Simulation summary

When Mg_C-O_C in cubic carbon in Fd-3m (charge +1, spin 3/2, about Cs symmetry, nucleus: C with 4 C at 1.53 to 1.55 Å, 2.33 Å from the atom with the most spin, mean of 2 alike) is calculated with r2SCAN on HSE06 geometries (remark: the ground state is unsure), the net spin on the atom (in its Voronoi cell) is 0.044 electrons.

We ran B3LYP-D4/C-PCM with no outer waters on the monoanion [Cu(C8H4O4)(H2O)2]⁻ in water solution (T-shaped, singlet, ligand bound by 1 carboxyl O; ligand, in any protonation state: phthalate) and found that its highest harmonic wavenumber is 3818 cm-1.

When antipolar orthorhombic (Pbca) HfO2 doped with 6.25 cat.% Gd, charge-compensated by oxygen vacancies on 1.56% of the O sites (film constrained in plane to the (001) net of the polar phase, biaxially strained by -2%, own lowest-energy orientation, alloy modeled by one Hf30Gd2O63 SQS) is calculated with DFT (LDA) (remark: not checked against measurements), the energy relative to the polar Pca21 film is -39.3 meV per formula unit.

When interstitial H near the interface of amorphous Al2O3 on amorphous Si3N4 (1.1 Å into the amorphous Si3N4 from interface 2, bonded to 1 O at charge +1, bonded to 1 Al + 1 Si at charge -1) is calculated with DFT-r2SCAN (remark: one site in one model; its depth differs with its charge; the same calculation in HSE06 missed its lab check), the effective correlation energy U (charge 0) is -0.96 eV.

When Cr_Ce in ceria (CeO2) in Fm-3m is calculated with r2SCAN with HSE06 band edges (remark: a charge may not be stable; such peaks were too low in GaN; this method missed its lab check on levels), the emission peak if radiative (hole capture at charge 0) is 0.87 eV.

When Si–Sn bond oxidation in SiH3-SnH3 (SiGeSn model cluster) by aqueous HO2⁻ (3 more waters included explicitly, 1 mol dm⁻³ etchant, oxidation proceeds stepwise) is calculated with PBE0-D3(BJ)/SMD//B3LYP-D4 (remark: this method missed its lab check; no saddle was found, so a constrained structure stands in for it; in ωB97M-V/SMD it lies below a neighboring minimum, so is no barrier from that side), the Gibbs energy of the second transition state relative to the separated reactants (Si-Sn breaks, 25 °C) is 20.4 kJ/mol.

When In_Zr in monoclinic zirconia in P21/c (charge 0, spin 1/2, about C1 symmetry, nucleus: O with 2 Zr at 2.02 to 2.15 Å and 1 In at 2.12 Å, 3.04 Å from the atom with the most spin) is calculated with r2SCAN on HSE06 geometries (remark: a lower, rearranged state exists), the quadrupole coupling eQVzz/h of ¹⁷O is -2.49 MHz and the net spin on the atom (in its Voronoi cell) is 0.023 electrons.

When thermal ALD of Ir on Ir(100) from Ir(MeCp)(cod), then CH3OH (doses: 10 Pa for 2 s then 100 Pa for 10 s, with 5 s purges, cod: 1,5-cyclooctadiene) is calculated with a mean-field microkinetic model on r2SCAN+rVV10//rev-vdW-DF2 (worse than guessing on published processes) (remark: this model missed its lab check; the model has no sink for the precursor's carbon, so any that stays limits growth; no growth of Ir, with solid C favoured; that may be false, as this functional puts deposition too far uphill), the net Ir growth per cycle (100 °C) is 0.00 atoms/nm², the net Ir growth per cycle (200 °C) is 0.00 atoms/nm², the net Ir growth per cycle (300 °C) is 0.00 atoms/nm² and the net Ir growth per cycle (400 °C) is 0.00 atoms/nm².

We ran RPBE at r2SCAN's lattice on N_O-Si_Hf in orthorhombic hafnium oxide in Pca21 (charge -1, at a 4-fold site of O, C1 symmetry, local vibrational mode: the 3rd highest of 3) (remark: its lab check passed, but had no case like this; the structure may be metastable in r2SCAN; may lie within the host's longitudinal optical band) and found that its harmonic wavenumber is 774 cm-1.

We ran LC-ωPBE-D3(BJ)/SMD//B3LYP-D4 on the aqueous-phase oxidation of Si(OH)2-Si at its Si-Si bond (edge site, H-passivated Si10 cluster, (100) model) by H2O2 with HCl (microsolvated by 3 additional waters, 1 M etchant with its components preassociated, oxidation via a stepwise route) (remark: this method missed its lab check) and found that its Gibbs energy barrier at 25 °C (largest rise from the reactants or any minimum reached first) is 115.8 kJ/mol and its log10 of the Eyring rate per bond in s⁻¹ (25 °C, 1 mol/L of preassociated etchant) is -7.5.

We ran r2SCAN+rVV10 on the reaction H2O(g) → OH* + H* (dissociative adsorption; OH goes to the Ga atom and H to the As atom) at the two atoms of one dimer (bare Ga and bare As) on c(4×4)α reconstruction of clean GaAs(001) (site: central dimer of a block, cell area: 1.28 nm²) (remark: not checked against measurements) and found that its adsorption energy before reaction (negative if bound) is -0.73 eV and its reaction energy (from the separated reactants to the product) is -0.33 eV.

We ran HISS on interstitial H near the Si2N2O/Si(001) interface (0.4 Å from interface 2 in a-Si2N2O, bonded to 1 N for q = +1 and to 1 N for q = -1) (remark: one site in one model; the H stays a proton, with its electrons on the stack's own atoms; the same calculation in HSE06 missed its lab check) and found that its effective correlation energy U (charge 0) is -0.82 eV.

When the reaction Ti(N(CH3)2)2Cl2* → Ti(N(CH3)2)Cl2* + N(CH3)2* on Si-terminated C54-TiSi2(111) precovered with 17.6 Ti per nm² (1.36 nm² cell) is calculated with rev-vdW-DF2 (remark: this method missed its lab check on clean surfaces' barriers; the program warned about an electronic state), the energy of the transition state relative to the gas-phase reactant is -4.39 eV and the energy of the transition state less that on the clean surface, both relative to the gas is -2.97 eV.

When magnesium at the Σ19 (331)[1-10] symmetric tilt grain boundary in fcc copper (0.9 solutes per nm² of boundary) is calculated with DFT-PBEsol (remark: the same calculation in r2SCAN missed its lab check), the segregation energy from its most stable site in bulk Cu (negative if bound) (most stable site) is -0.37 eV.

We ran RPBE//r2SCAN+rVV10 on the ligand transfer F* + Si(CH3)3(NMe2) → NMe2* + SiF(CH3)3, which hands NMe2 to a top Si atom (originally bonded to 3 N and 1 F) on F/NH-terminated β-Si3N4(0001) (6.0 F/nm², 6.0 NH/nm²) (surface area of 1.50 nm² per cell) (remark: not checked against measurements) and found that its adsorption energy before reaction (negative if bound) is 0.38 eV, its reaction energy (from the separated reactants to the separated products) is 0.32 eV, its reaction energy (from the separated reactants to the adsorbed products, before desorption) is 0.69 eV and its desorption energy of the gaseous product is -0.38 eV.

We ran rev-vdW-DF2 on the band of the O-C stretch of CH3 bonded to O (mixed with the Hf-O stretch of O bonded to C and Hf; the highest in wavenumber of 3 such; one mode per cell) at the reacting site before the step O-Hf(OMe)3* + H2S → O-Hf(OMe)2(SH)* + MeOH (earlier: Hf(OMe)4 monomer binds at O-H and loses OMe as MeOH) on low-cristobalite SiO2(101) (single-silanol coverage: 4.9 nm⁻²) (in-plane cell area of 1.6 nm²) (remark: not checked against measurements) and found that its infrared intensity (per cell, field normal to the surface) is 150 km/mol.

We ran HSE06 ΔSCF on an added O atom (bonded to 2 Si at 1.64 to 1.65 Å with an angle of 136°; 0.7 Å into the Si from the interface) at a Si dangling bond (backed by three Si, a model of the Pb1 centre) with added O (charge 0; spin moment 1 μB; 0.6 Å into the Si from the interface) in a stack of SiO2/Si(001) (remark: atoms' shifts narrowly missed their lab check; one small model of the interface; the mean of any spin-split line; the defect has rebonded away from its first site; includes this model's interface dipole) and found that its core-level O 1s binding-energy shift (relative to the mean line inside the amorphous SiO2 without the defect) is -1.62 eV.

When tungsten substituted for scandium at the symmetrical Σ11 (113)[1-10] tilt boundary in Al3Sc with the L1_2 structure (substituted for Sc where the boundary is most open, one solute atom per 1.11 nm² of grain boundary) is calculated with DFT-r2SCAN (remark: not checked against measurements), the segregation energy from a substitutional site in bulk Al3Sc (negative if bound) is 0.31 eV.

When an adsorbed iron cluster of 2 atoms on clean GaN(10-10) (lowest-energy isomer identified, without surface reaction) is calculated with r2SCAN+rVV10 (remark: this method missed its lab check; the intact adatom is only metastable), the binding energy per atom against isolated adatoms (positive if bound) is 0.30 eV and the energy to detach one atom as an isolated adatom is 0.59 eV.

We ran PBEsol ΔSCF on r2SCAN geometries on Ge_Al-Si_Al in 2H-aluminum nitride (charge -2, atom: Ge with 3 N at 2.10 to 2.51 Å and 2 Al at 2.68 Å, part of the defect) (remark: such values missed their lab check) and found that its core-level Ge 2p binding-energy shift (relative to Ge on Al's site at charge +1) is -4.43 eV.

When Os_Al in alpha-alumina in R-3c (charge +2, spin 3/2, about C3 symmetry, nucleus: Al with 6 O at 1.84 to 1.96 Å, 3.33 Å from the atom with the most spin, mean of 3 alike) is calculated with DD-PBE0 on HSE06 geometries (remark: the isotropic part lacks core polarization), the isotropic ²⁷Al hyperfine coupling a is 3.24 MHz and the axial ²⁷Al hyperfine coupling b (A∥ = a + 2b) is 0.84 MHz.

When the metal atom (of those within 4 Å) whose 1s level changes most at interstitial H (charge +1) in amorphous In-Ga-Zn oxide (In:Ga:Zn = 1:1:4) is calculated with LAK on r2SCAN geometries (remark: such values missed their lab check; a learned potential made the glass; some sites include a lasting rearrangement of the glass), the size of the quadrupole coupling C_Q of ⁷¹Ga (highest of 4 sites where that is Ga) is 23.0 MHz and the scatter (1σ) of the size of the quadrupole coupling C_Q of ⁷¹Ga (over 4 sites where that is Ga) is 6.4 MHz.

We ran RPBE//rev-vdW-DF2 on Rh(acac)(CO)2 adsorbed on Rh(111) precovered with 7.6 CO per nm² (1.57 nm² cell, acac: acetylacetonate) (remark: the same calculation in rev-vdW-DF2 missed its lab check on clean surfaces) and found that its adsorption energy (negative if bound) is 0.20 eV and its change in adsorption energy from the clean surface (positive if weaker) is 0.87 eV.

We ran r2SCAN+rVV10 on the band of the symmetric Ge-H stretch of GeH3 bonded to Ge (one mode per cell) at the reacting site after the step GeH4(g) → GeH3* + H* (at neighbouring atoms of two dimers in one row (bare Ge and bare Ge)) on pristine Si(001)(2×1) (in-plane cell area of 2.4 nm²) (remark: not checked against measurements; the product may have lower forms) and found that its infrared intensity (per cell, field normal to the surface) is 24 km/mol.